When an ordered monolayer of the carboxylic acid C5H10O2 (R-COOH → RCOO* + H*, R = butyl, H* on a surface anion) on rutile TiO$_2$, clean (110) surface is calculated with BEEF-vdW on rev-vdW-DF2 geometries (remark: this kind of calculation missed its lab check; sensitive to the slab's thickness; at one density or more, not every molecule is bonded to the surface; at one density or more, protons moved, so the layer isn't quite the equation's product), the SAM packing density with the lowest energy per adsorbate (2.61 vs 3.49 vs 5.23) is 2.61 molecules/nm².
When gallium substituting for zirconium complexed with interstitial fluorine ($\mathrm{Ga_{Zr}}$–$\mathrm{F_{i}}$) in baddeleyite (ZrO$_2$) (charge -1, spin 1/2, about C1 symmetry, nucleus: Zr with 7 O at 2.09 to 2.29 Å and 1 F at 2.15 Å, 2.22 Å from the atom with the most spin) is calculated with PBEsol on HSE06 geometries (remark: this charge is never the stable one), the ⁹¹Zr quadrupole coupling constant C$_Q$ is -26.9 MHz and the spin-up minus spin-down electron count in the atom's Voronoi cell is -0.010 electrons.
When the reaction SiH3(g) + H* → SiH4(g) (abstraction by a radical) at a surface Si atom on H-terminated 3C-SiC(001)-(2×1) (1.52 nm² cell) is calculated with transition-state theory on ωB97M-V//r2SCAN+rVV10 (remark: r2SCAN+rVV10 missed its lab check on barriers; a barrierless path may exist), the common logarithm of the barrier-crossing frequency per free site, in s⁻¹, from the gas at 1 Torr and 1100 °C is 4.0, the common logarithm of the barrier-crossing frequency per free site, in s⁻¹, from the gas at 1 Torr and 1350 °C is 4.2 and the common logarithm of the barrier-crossing frequency per free site, in s⁻¹, from the gas at 1 Torr and 1600 °C is 4.4.
When an O atom (bonded to 1 In and 2 Ga; 2.58 Å from the defect) at an O vacancy (charge 0; the missing O was bonded to 1 In, 1 Ga and 2 Zn; nearest metals Ga at 1.6 Å, In at 1.6 Å, Zn at 2.7 Å, Zn at 2.9 Å and Ga at 3.1 Å) in amorphous In-Ga-Zn oxide (In:Ga:Zn = 1:1:2) is calculated with HSE06 on r2SCAN geometries (remark: such values missed their lab check; a learned potential made the glass), the ¹⁷O quadrupole coupling C_Q (eQV_zz/h) is 6.40 MHz.
We ran rev-vdW-DF2 on (CH3)2NNH2 adsorbed on Mo(110) already carrying 1.7 C6H6 adsorbates per square nanometre (cell cross-section 1.75 nm^2) and found that its shortest N–Mo bond length between adsorbate and surface is 2.30 Å, its C–N bond distance in the adsorbate is 1.48 Å and its length of the N–N bond in the adsorbed state is 1.48 Å.
When lead substituting for hafnium ($\mathrm{Pb_{Hf}}$) in monoclinic HfO$_2$ (charge +1, spin 1/2, about C1 symmetry, nucleus: O with 3 Hf at 2.04 to 2.16 Å, 2.66 Å from the atom with the most spin) is calculated with HSE06 hybrid DFT, the isotropic ¹⁷O hyperfine constant A$_{iso}$ is -10.8 MHz, the axial component of the ¹⁷O hyperfine tensor, (A∥ − A$_{iso}$)/2 is -11.7 MHz, the spin-up minus spin-down electron count in the atom's Voronoi cell is 0.068 electrons, the site-projected net spin of s character (PAW sphere) is 0.002 electrons and the p-projected spin magnetization within the atom's PAW sphere is 0.061 electrons.
We ran optB86b-vdW on r2SCAN geometries on interstitial osmium ($\mathrm{Os_{i}}$) in hexagonal Al1 N1 Ti2 (P6$_3$/mmc, No. 194) (remark: not checked against measurements) and found that its heat of solution of Os from bulk osmium is 1.93 eV.
We ran r2SCAN+rVV10 with HSE06 band edges on germanium substituting for sulfur ($\mathrm{Ge_{S}}$) in galena (PbS) (in the growth that favours it most, with chemical potentials relative to the elements of 0 eV for Ge and -1.34 eV for S) (remark: not checked against measurements) and found that its defect formation energy of the +2 charge state for E$_F$ at the valence band edge is 2.39 eV.
We ran LAK on r2SCAN geometries on an O atom (bonded to 2 In, 1 Ga and 1 Zn at 1.89 to 2.35 Å) in amorphous In-Ga-Zn-O (In:Ga:Zn = 4:1:1) (defect-free, quenched sample 5) (remark: such values missed their lab check; a learned potential made the glass) and found that its ¹⁷O quadrupole coupling C_Q (eQV_zz/h) is -1.23 MHz.
We ran r2SCAN meta-GGA on Al on Mo at the coincident-site interface of tetragonal MoSi$_2$ (110) and β Si$_3$N$_4$ (0001) (substituting on the most compressed Mo site, one solute atom per 0.53 nm², matched at 3:1 surface cells, rotated by 29.9°, Si3N4 strained by 3.1% and 2.8%) (remark: not checked against measurements; an idealized interface, with no sites tried inside the Si3N4) and found that its segregation energy E$_{seg}$ (zero: solute substituting in bulk MoSi$_2$, negative: bound) is -3.04 eV.
When the recoil ejection of SiF from the surface of reconstructed a-Si$_3$N$_4$ surface with NH$_2$ and NH groups, further modified with 0.9 HF per nm² (kick along the outward normal to the group SiF as a whole, which has 3 Si-N bonds to the surface and whose Si lies 2.60 Å below the highest atom, 1.16 nm² cell at 0 K, one trajectory after a recoil of 17.08 eV, the departing fragment being the kicked atoms with any ligands that hung on them, less any that have broken away) is calculated with r2SCAN molecular dynamics (remark: a learned potential made the glass), the Δz(t = 88.47 fs) of the outgoing fragment is 3.51 Å, the Δz(t = 113.37 fs) of the outgoing fragment is 4.01 Å, the Δz(t = 144.12 fs) of the outgoing fragment is 4.51 Å and the Δz(t = 182.4 fs) of the outgoing fragment is 5.01 Å.
When hafnium substituting for silicon complexed with tin substituting for silicon ($\mathrm{Hf_{Si}}$–$\mathrm{Sn_{Si}}$) in α-quartz SiO$_2$ (charge -1, spin 1/2, about C1 symmetry, nucleus: Si with 4 O at 1.59 to 1.64 Å, 3.03 Å from the atom with the most spin) is calculated with r2SCAN on HSE06 geometries (remark: a lower, rearranged state exists), the spin-up minus spin-down electron count in the atom's Voronoi cell is 0.002 electrons.
When the reaction Zn(SMe2)* + SMe2(g) → Zn(SMe2)2* at a top Zn atom (originally bonded to 4 Cl) on δ-ZnCl$_2$ (100) slab (1.82 nm² cell) is calculated with ωB97M-V//r2SCAN+rVV10 (remark: not checked against measurements; a state may be metastable), the reaction energy for uptake of the ligand is -0.32 eV.
When interstitial platinum ($\mathrm{Pt_{i}}$) in A-type La$_2$O$_3$ (in the lowest form on its migration path) is calculated with DFT (PBEsol) (remark: a rival form or path lies close; not checked against measurements), the minimum eigenvalue of the elastic dipole tensor P(q = +2), electron chemical potential at the VBM (positive for a defect that expands the host) is 12.2 eV, the intermediate principal value of the elastic dipole tensor (positive = expansive) for charge state +2, Fermi level at the VBM is 13.8 eV and the highest principal component of the elastic dipole tensor, P$_{max}$ (charge state +2, Fermi level at the valence band maximum, positive for expansion of the host) is 23.1 eV.
We ran HSE06 at r2SCAN's lattice on germanium substituting for yttrium complexed with silicon substituting for yttrium ($\mathrm{Ge_{Y}}$–$\mathrm{Si_{Y}}$) in cubic Y$_2$O$_3$ (Ia-3, No. 206) (charge 0, C1 symmetry, local vibrational mode: the 3rd highest of 4, mainly a stretch of O-Si) (remark: its lab check passed, but had no case like this) and found that its ν$_{harm}$ is 770 cm-1.
We ran CCSD(T)//ωB97X-D3(BJ) on gaseous GeMe3(OSiH3) (name: trimethyl(siloxy)germane) (remark: not checked against measurements) and found that its vertical ionization potential is 10.14 eV and its adiabatic ionization potential is 9.30 eV.
We ran ωB97X-D3(BJ) on the transition state of the gas-phase protolysis Ni(CH2CHCH2)Cp + (CH3)3CNH2 → Ni((CH3)3CNH)Cp + CH3CHCH2 (singlet path) and found that its bond-breaking Ni···C distance is 2.08 Å, its Mayer bond order for the Ni-C bond being cleaved is 0.93, its bond-breaking H···N distance is 1.41 Å, its Mayer bond order for the H-N bond being cleaved is 0.31, its r(Ni–N) for the bond being formed is 1.89 Å and its Mayer bond order between the bond-forming Ni and N atoms is 0.70.
We ran r2SCAN+rVV10 on polar orthorhombic (Pca21) ZrO$_2$ with Al on 12.5% of the cation sites and compensating vacancies on 3.12% of the O sites ((001) film at -2% biaxial strain, one quasi-random Zr28Al4O62 cell) (remark: not checked against measurements; the polar phase is strongly distorted) and found that its unit-cell parameter a is 5.138 Å, its b-axis length is 4.926 Å and its lattice constant c is 5.125 Å.
When the aqueous [Co(C$_3$H$_4$N$_2$)$_2$(H$_2$O)$_4$]³⁺ ion (octahedral, singlet, ligand bound by 2 ring N, protonated at ring N ×2; ligand, in any protonation state: pyrazole) is calculated with B3LYP-D4/C-PCM with 12 explicit outer waters, the mean cobalt–ring nitrogen bond length is 1.921 Å, the d$_{avg}$(Co–OH₂) is 1.921 Å, the number of hydrogen bonds donated to outer-sphere water molecules is 9 and the number of HOH···solute hydrogen bonds from the outer waters is 0.00.
When the aqueous cleavage of the Ga-O bond of GaCl2(H2O)-OGa(OH)2(H2O) (a cluster model of Ga2O3) by HF with H3O⁺ (3 further explicit waters, etchant at 1 mol/L, its parts already together, a path on which the metal first binds the new group) is calculated with PBE0-D3(BJ)/SMD//B3LYP-D4 (remark: this method missed its lab check; includes the metal's uptake of water; the metal may hold too few waters; forms with a further bridge, which can be much lower, were left out), the G(reactant complex) − G(separated reactants) at 25 °C is -37.8 kJ/mol, the relative Gibbs energy of TS1 (Ga-F formation, 25 °C, separated reactants taken as zero) is -12.2 kJ/mol, the Gibbs free energy of the intermediate (bond intact, new non-water ligand on the metal) relative to the separated reactants at 25 °C is -31.4 kJ/mol and the Gibbs free energy change from the separated reactants to the product complex at 25 °C is -25.3 kJ/mol.
We ran RPBE on r2SCAN geometries on Ca on Nb's site in NbN (P-6m2) (rich limits set by the pure elements or spontaneous vacancies, ignoring other compounds) (remark: not checked against measurements; a structure wasn't relaxed in its final electronic state) and found that its dissolution energy of Ca from bulk Ca (Nb-rich) is 2.59 eV and its dissolution energy of Ca from bulk Ca (N-rich) is 0.68 eV.
When a surface Si atom (bonded to Si and 2 Ge, and to C of the adsorbate; 2.0 Å below the adsorbate-free surface's top heavy atom) beside reacted MgCp2 (turned into C10H10ClMg (with Cl from the slab, on Cl and Si)) on Si$_{0.5}$Ge$_{0.5}$(100)-2×1 with 1 ML of Cl (one on every dimer atom) (coverage 0.82 per nm²) is calculated with PBEsol ΔSCF on r2SCAN+rVV10 geometries (remark: its lab check passed, but had no case like this; one random arrangement of the alloy; other products may be lower), the E$_B$(Si 2p3/2) (adsorbate-free surface E$_{vac}$ = 0, calibrated to one experimental line) is 105.49 eV and the XPS chemical shift of Si 2p3/2 from the substrate component is 0.13 eV.
When Si–O scission in Si(OH)$_3$-OH(aq) by F⁻(aq) (no further explicit waters, etchant at 1 mol/L, associative path) is calculated with ωB97M-V/C-PCM//B3LYP-D4 (remark: this method missed its lab check; the change with temperature is unreliable; with so few waters the barrier may be far off), the common logarithm of the transition-state theory (TST) rate per bond per second in 1 molar etchant at 80 °C is 4.0.
We ran r2SCAN meta-GGA on V_OH defect (one H inside an O vacancy) in a-In-Sn-Zn-O with In:Sn:Zn = 4:1:1 (charge -1, with H bonded to Sn at 1.77 Å, Zn at 2.07 Å, and 2.62 Å from the nearest O) (remark: a learned potential made the glass; this method's wavenumbers just missed their lab check) and found that its top harmonic frequency among the H vibrations is 1656 cm-1 and its QTAIM charge of H is -0.41 e.
When the reaction CH3NCH2* → CH2NCH2* + H* on Pt(111) is calculated with optB88-vdW//rev-vdW-DF2 (remark: the same calculation in rev-vdW-DF2 missed its lab check), the forward activation barrier from the adsorbed reactant is 0.74 eV and the E$_{TS}$ − E(gas-phase reactant) is -0.81 eV.
We ran HSE06 on r2SCAN+rVV10 geometries on Sc/Mo co-substituted Pca2₁ ZrO$_2$ (Sc on 12.5% of cation sites, Mo on 6.25% of cation sites) (stress-free, one quasi-random Zr26Sc4Mo2O64 cell) (remark: not checked against measurements) and found that its calculated bandgap (counting any defect levels) is 3.06 eV.
When the aqueous equilibrium [Pb(C4H5O6)(H2O)4]⁺ ⇌ [Pb(C4H4O6)(H2O)] + 3 H2O + H⁺ (ligand, in any protonation state: L-tartrate) is calculated with ωB97M-V/C-PCM//B3LYP-D4 with no outer waters and a literature proton hydration energy (remark: the same calculation in ωB97M-V/SMD missed its lab check), the ionisation constant pKa at 25 °C is -3.1.
We ran optB88-vdW//rev-vdW-DF2 on the elementary step HBr* → Br* + H* on the (111) surface of Al$_3$Sc terminated by both Al and Sc, pre-covered with 8.6 Br per nm² (1.16 nm² cell) (remark: the same calculation in rev-vdW-DF2 missed its lab check on clean surfaces' barriers; the barrier may be too low, as DFT didn't follow the whole path) and found that its forward activation barrier from the adsorbed reactant is 0.73 eV, its reverse activation energy relative to the separately adsorbed products is 1.23 eV and its E$_{TS}$ − E(gas-phase reactant) is 0.47 eV.
When Ti at the Σ9 symmetric tilt grain boundary with [1-10] tilt axis and (114) habit plane in fcc Rh (one solute atom per 1.23 nm²) is calculated with DFT (PBEsol) (remark: the same calculation in r2SCAN missed its lab check), the minimum segregation energy over all sites, relative to a substitutional site in bulk Rh (negative if bound) is -0.33 eV.
We ran r2SCAN meta-GGA on an O atom (bonded to 2 In and 2 Ga; 2.95 Å from the defect) at interstitial H (charge -1; as a hydroxyl; nearest metals Ga at 2.3 Å, Ga at 2.4 Å, In at 2.8 Å, In at 3.0 Å and In at 3.1 Å) in a-In-Ga-O (cation ratio In:Ga = 3:1) (remark: such values missed their lab check; a learned potential made the glass; it may ionize in a larger cell; metals trap two of the electrons, and in HSE06 such forms are almost never as stable as charge +1; the sign means little, as η is near 1) and found that its ¹⁷O quadrupole coupling C_Q (eQV_zz/h) is 2.17 MHz and its asymmetry parameter η of the electric field gradient tensor is 0.99.
When an ordered monolayer of the carboxylic acid C13H26O2 (R-COOH → RCOO* + H*, R = dodecyl, H* on a surface anion) on wurtzite ZnO, clean (10-10) surface (4.47 molecules per nm², 3 per cell) is calculated with BEEF-vdW on rev-vdW-DF2 geometries (remark: this kind of calculation missed its lab check; such changes were mostly too negative), the ΔWF upon coating (vacuum-level offset, band bending not included) is -0.43 eV.
When an O atom (bonded to 3 In and 1 Zn; 3.89 Å from the defect) at an O vacancy with one H 2.2 Å away (charge -1; as H on metal; the missing O was bonded to 2 Ga and 1 Zn; the metals nearest to the vacant site are Ga at 1.6 Å, Ga at 1.6 Å, Zn at 2.1 Å, Ga at 3.2 Å and Zn at 3.4 Å) in InGaZnO$_4$ (amorphous, quench rate = 3 K/ps) is calculated with LAK on r2SCAN geometries (remark: such values missed their lab check; a learned potential made the glass; metals trap two of the electrons, and in HSE06 such forms are almost never as stable as charge +1), the ¹⁷O quadrupole coupling C_Q (eQV_zz/h) is 2.24 MHz.